DFT results

Formula; Symmetry; Case; Theory; Result
orthorhombic HfCoGa2; Cmcm; -; N12; density of states within about 0.2 eV of the Fermi level 0.474 states/eV per atom
Mg4ZnSeTe4; I-4m2; -; r2SCAN meta-GGA; energy of formation -1.02 eV per atom
SnGe11Si2; R3m; -; MACE-MPA-0 (machine-learned potential); "shear modulus (Hill average) 37.24 GPa; Young's modulus (Hill average) 94.98 GPa; elastic constant C11 125.6 GPa; elastic constant C12 44.81 GPa; elastic constant C13 39.52 GPa; elastic constant C33 135.2 GPa"
SrZrN2; I-42d; at 4.5 GPa; LAK; hole mass (harmonic mean over directions) 1.083 m_e